Computed values

GaNi2LaSi (P4/nmm) by r²SCAN -> interband ε2 (3 eV) 10, interband ε2 (5 eV) 9.8